restructured bare β-Si3N4(0001) surface, one impact of a neutral 25 eV H atom, target at 0 K, bombarded at normal incidence, line of incidence 1.78 Å from N (0.8 Å below the surface) and 0.46 Å from Si (1.9 Å below), depth zero at the highest host atom, negative on the vacuum side by r2SCAN molecular dynamics (remark: one trajectory, not a mean) → projectile kinetic energy E_k at time 0.1 fs 25.06 eV, projectile kinetic energy E_k at time 1 fs 25.09 eV, projectile kinetic energy E_k at time 1.9 fs 24.98 eV, projectile kinetic energy E_k at time 2.9 fs 24.21 eV, projectile kinetic energy E_k at time 3.8 fs 16.27 eV, projectile kinetic energy E_k at time 4.4 fs 8.26 eV